Simulation summary

| compound | system | functional | Si-Si separation at the saddle point (bond formed in the reaction) [Å] | d_TS(H–Si) of the bond formed in the reaction [Å] | Si–H separation at the saddle point for the bond that breaks [Å] | lower bound for the imaginary normal-mode frequency of the first-order saddle point [cm⁻¹] | ZPE correction to the transition-state energy, relative to the separated reactants [eV] |
|---|---|---|---|---|---|---|---|
| pristine Si(100) with tilted dimers in a p(2×2) arrangement | reaction SiH3Me → SiH2Me* + H* (SiH3Me = methylsilane), 1.18 nm² of surface per supercell | r2SCAN+rVV10 | 2.81 | 1.60 | 1.74 | 139 | 0.00 |